Task: estimate the DFT-PBE result for KTl3O2F4 in P21/m.
Answer: volume 17.9 A^3/atom